Computed values

compound & case & functional & remark & result \\
\hline
gas-phase ion-pair formation e⁻ + B(OEt)2 → B(OEt)⁻ (as loosely held pieces) + OEt⁺ (rearranged) + e⁻ & - & B2GP-PLYP-D3(BJ)//ωB97X-D3(BJ) & not checked against measurements & minimum energy thermochemically required for the reaction at 0 K 9.05 eV \\
wet-chemical oxidation of the Ge–Ge bond in the germanium model GeH$_2$(GeH$_3$)-GeH$_3$ with aqueous H$_2$SO$_5$ as the oxidant & one-step oxidation mechanism, with 3 additional explicit waters, etchant as a preformed complex at 1 M & r2SCAN-D4/SMD//B3LYP-D4 & this method missed its lab check; the change with temperature is unreliable; B3LYP-D4 and ωB97M-V disagree, so the saddle may be misplaced; ωB97M-V's barriers for Ge and SiGe are far above those from measured etch rates & log10 of the per-bond transition state theory rate in s⁻¹ at 80 °C with 1 M preformed etchant complex -1.2; log10 of the per-bond transition state theory rate in s⁻¹ at 130 °C with 1 M preformed etchant complex -0.5 \\
a-InGaZnO (In:Ga:Zn = 1:3:6) & O atom (of a hydroxyl; neighbours Ga at 1.89 Å (which has 4 O), Zn at 2.00 Å (4 O); H at 0.969 Å; 0.97 Å from the defect) at interstitial H (charge +1; as a hydroxyl; nearest metals Ga at 2.4 Å, Zn at 2.4 Å, Ga at 2.6 Å, In at 2.9 Å and Ga at 3.1 Å), broadened by 1 eV, energy scale aligned to the experimental peak of ZnO & r2SCAN with a full core hole & not checked against measurements; a learned potential made the glass & O K-edge XAS peak cross-section (1st of 2 peaks) 1.29 Mb; O K-edge absorption cross section at the 2nd of 2 peaks 1.16 Mb \\
α-GaN & lithium substituting for gallium (Li$_\text{Ga}$), charge -1, spin 1/2, about C3v symmetry, nucleus: Ga with 4 N at 1.88 to 1.97 Å, 3.87 Å from the atom with the most spin, mean of 6 alike & PBEsol on HSE06 geometries & the isotropic part lacks core polarization & ⁶⁹Ga isotropic hyperfine coupling -9.47 MHz; dipolar hyperfine coupling T(⁶⁹Ga) (A∥ = A$_{iso}$ + 2T) 0.32 MHz \\
HfO$_2$/SiO$_2$/(001) Si heterostructure & Si dangling bond (backed by two Si and one O) with added OH (charge 0; 0.2 Å into the amorphous SiO2 from the Si/SiO2 interface at the channel's upper face; nearest its centre are O at 0.5 Å, H at 1.0 Å and Si at 1.3 Å) in a stack & PBEsol on HSE06 geometries & atoms' shifts narrowly missed their lab check; one small model of the interface & change in initial-state Si 2p binding energy caused by the defect at one atom 3.2 Å from its centre 0.06 eV; change in initial-state O 1s binding energy caused by the defect at one atom 3.3 Å from its centre 0.20 eV; change in initial-state Si 2p binding energy caused by the defect at one atom 3.4 Å from its centre 0.15 eV; change in initial-state O 1s binding energy caused by the defect at one atom 3.4 Å from its centre -0.06 eV; change in initial-state O 1s binding energy caused by the defect at one atom 3.5 Å from its centre 0.01 eV; change in initial-state Si 2p binding energy caused by the defect at one atom 3.7 Å from its centre -0.01 eV \\
gaseous Cd2I4 in the saturated vapor over solid CdI2 & layered structure, space group P-3m1, 1 formula unit per primitive cell & rev-vdW-DF2 & this method missed its lab check on differences between like compounds; melting and decomposition are ignored; this functional's sublimation energies depend on the pseudopotentials & mole fraction at T(P$_{vap}$ = 1 Torr) 0.0050 \\
methylated a-SiO$_2$ representing SiOCH, with surface densities of 2.8 nm⁻² for Si-CH$_3$ and 1.4 nm⁻² for OH & reaction OH* + PhSH → SPh* + H2O (PhSH = benzenethiol), lateral cell area 1.45 nm², under 10 Pa of gas & transition-state theory on r2SCAN+rVV10 & this method missed its lab check on sticking probabilities; one patch of a glass that a learned potential made; the slab may have a lower form & lg(r$_{net}$ / s⁻¹) per site, competing pathways excluded, T = 150 °C -13.6; lg(r$_{net}$ / s⁻¹) per site, competing pathways excluded, T = 250 °C -11.2; lg(r$_{net}$ / s⁻¹) per site, competing pathways excluded, T = 350 °C -9.6; lg(r$_{net}$ / s⁻¹) per site, competing pathways excluded, T = 450 °C -8.4 \\
gas-phase reaction Al(EtCp) → Al + EtCp & - & CCSD(T)//PBE0-D3(BJ) & not checked against measurements & reaction enthalpy at 298 K 380.6 kJ mol⁻¹ \\